Tl2PbSnF6 [P1]
functional: r2SCAN
computed E$_g$ (direct): 3.58 eV
computed SOC-corrected band gap: 3.04 eV

K$_2$YCrSe$_4$ [P2/m]
functional: r2SCAN+rVV10
computed E$_g$ (direct): 1.31 eV

Cs$_2$PuBr$_4$Cl$_2$ [C2/m]
functional: r2SCAN+U
computed E$_g$ (direct): 1.42 eV
computed SOC-corrected band gap: 1.38 eV

half-Heusler ScNiBi [F-43m]
functional: GW (G0W0@HSE06)
computed E$_g$ (direct): 1.29 eV
quasi-particle pole strength at the valence band top: 0.76
quasiparticle weight at the conduction band minimum: 0.74
computed smallest direct gap including spin–orbit coupling (SOC): 0.97 eV

C$_5$H$_5$BF$_3$NO [P-1]
functional: HSE06
computed E$_g$ (direct): 3.84 eV
computed SOC-corrected band gap: 3.43 eV

K2NpTa3O12 [R-3m]
functional: HSE06
computed E$_g$ (direct): 2.54 eV
computed SOC-corrected band gap: 2.25 eV
computed smallest direct gap including spin–orbit coupling (SOC): 2.26 eV

RbBrCl6 [C2/m]
functional: HSE06
computed E$_g$ (direct): 3.17 eV
computed SOC-corrected band gap: 3.15 eV

rhombohedral KTi2V3O12 [R-3c]
functional: r2SCAN
computed E$_g$ (direct): 2.67 eV